According to rev-vdW-DF2, adsorbed Hf(CH3NCH2)(N(CH3)2)3 on HfN(100) (Hf/N termination) (remark: the program warned about an electronic state) has a shortest Hf-N distance (adsorbate Hf, surface N) of 2.34 Å, a shortest adsorbate-surface Hf-Hf bond length of 3.20 Å, a shortest C-Hf distance (adsorbate C, surface Hf) of 2.57 Å, a shortest N-Hf distance (adsorbate N, surface Hf) of 2.31 Å, a Hf–C bond distance in the adsorbate of 2.33 Å and a longest hafnium-nitrogen bond length in the adsorbate of 2.26 Å.